First-principles data

With PBEsol ΔSCF on r2SCAN+rVV10 geometries, we obtain for a C atom (bonded to H and 2 C; one of 4 alike) of intact adsorbed MgCp2 on amorphous SiO<sub>2</sub> with 4.1 OH groups/nm² (coverage 0.69 per nm²) (remark: not checked against measurements; one small patch, and a learned potential made the glass; the surface is metastable, as it has a lower form; partly dissociated, with a bond stretched by over 18%) a C 1s core-level shift (CLS) referenced to the C atom with H, 2 C and Mg neighbors in an isolated MgCp2 molecule of -0.92 eV.

Calculations on a C atom (bonded to H and 2 C; one of 5 alike) of intact adsorbed aniline on amorphous HfO<sub>2</sub> bearing 6.7 fluorine atoms per square nanometer (coverage 0.84 per nm²) with PBEsol ΔSCF on r2SCAN+rVV10 geometries (remark: not checked against measurements; one small patch, and a learned potential made the glass; the surface is metastable, as it has a lower form) yield a C 1s BE shift vs. C bound to H and 2 C in aniline vapor, averaged over 5 such atoms of 0.72 eV.